{"formula": "Li₂InAlSeS₃", "sg": "P1, no. 1", "case": "biaxially strained by +1.6% in the (001) plane", "xc": "PET-MAD-S 1.6 (machine-learned potential)", "remark": "without LO-TO splitting", "highest phonon wavenumber at q = 0 (without LO–TO splitting) [cm⁻¹]": 429}